Calculated properties

With r²SCAN, we obtain for Ca2Rh4Ga3Sn (space group P-4m2) a width of hyperbolic range of 0.00 eV and a mean interband ε2 from 800 to 2500 nm of 41. Calculations on RaCaOsO₆ (space group P312) with r²SCAN yield a calculated least direct gap with spin-orbit coupling of 1.40 eV. With HSE06, we obtain for AlNb4Te4Se4 (space group F-43m) a calculated band gap of 0.90 eV. With r²SCAN, we obtain for LaPd2Sb (space group R-3m) an absorption of a small sphere in water (400 to 700 nm) of 20 μm²/μm³ and an absorption of a small sphere in water (700 to 1350 nm) of 6.8 μm²/μm³. Calculations on Ca₄Pd (space group I4₁/amd) with r²SCAN yield a mean interband ε2 from 800 to 2500 nm of 33. Calculations on MnV₂TeO₇ (space group P1̄) with r2SCAN + spin-orbit coupling yield an orbital moments (spins along [1 −0.60 0.11], Mn) of -0.003 μB, an orbital moments (spins along [1 −0.60 0.11], Te) of -0.002 μB, an orbital moments (spins along [−0.13 −0.39 1], Mn) of -0.002 μB and an orbital moments (spins along [−0.13 −0.39 1], Te) of -0.003 μB. Calculations on Fr₂Cu₂TiTe₄ (space group C222) with HSE06 yield a calculated least direct gap of 2.04 eV, a calculated band gap with spin-orbit coupling of 1.59 eV and a calculated least direct gap with spin-orbit coupling of 2.01 eV. With r2SCAN+U, we obtain for K₂UI₂Cl₄ (space group C2/m) an other spins edge below the valence band top of 0.51 eV and an other spins edge above the conduction band bottom of 0.98 eV. With r²SCAN, we obtain for ZrIrPdAl (space group F-43m) a mean Bader charge (Zr) of 1.77 e, a mean Bader charge (Ir) of -2.32 e, a mean Bader charge (Pd) of -1.07 e and a mean Bader charge (Al) of 1.62 e. Calculations on Rh2Pd13 (space group P-1) with r²SCAN yield a states at the Fermi level per eV per atom of its element (Rh 4d) of 1.10 and a states at the Fermi level per eV per atom of its element (Pd 4d) of 0.87. With r²SCAN, we obtain for RaGaAtO₆ (space group P312) a volume of 16.3 Å³ per atom. With r²SCAN, we obtain for Y₂Ga₃ (space group Fdd2) a mean Bader basin volume (Y) of 17.1 Å³ and a mean Bader basin volume (Ga) of 24.2 Å³.